crystal & system & method & remark & ionic polarization P$_{ion}$ (nominal charges) [μC cm⁻²] \\
\hline
anatase-type TiO$_{2}$ with Ti-site co-doping by 2 In and 1 W per 16 formula units & most stable of the configurations tested, unstressed, C2 space group, axes in the ideal anatase setting with a ≤ b & PBEsol & not checked against measurements; the cell is polar, so this may be a frozen ferroelectric's response; includes local shifts around the defects & 2.1 \\
rutile TiO$_{2}$/HfO$_{2}$ (101) superlattice & m = 3 and n = 1 cation layers, stress σ = 0, SG P21/c, parent rutile basis & r2SCAN+rVV10 & not checked against measurements; the rutile cell can't hold a distortion that may lower it; functionals disagree on whether it's polar; undoped rutile TiO2 comes out much too soft & 0.0 \\
Pb-substituted perovskite BaTiO$_{3}$ (4 Pb on Ba sites per 8 formula units) & one quasi-random atomic arrangement, vanishing stress tensor, symmetry P42mc, pseudo-cubic axes a, b, c from shortest to longest & LDA & not checked against measurements; the cell is polar, so this may be a frozen ferroelectric's response; includes local shifts around the defects & 32.4 \\
rutile TiO$_{2}$ supercell (16 formula units) with 1 Dy substituting for Ti and 1 F for O & lowest-energy arrangement identified, zero stress, space group Cm (No. 8), axes of the ideal rutile cell with a ≤ b & LDA & not checked against measurements; the rutile cell can't hold a distortion that may lower it; the cell is polar, so this may be a frozen ferroelectric's response; undoped rutile TiO2 comes out much too soft; includes local shifts around the defects & 8.0 \\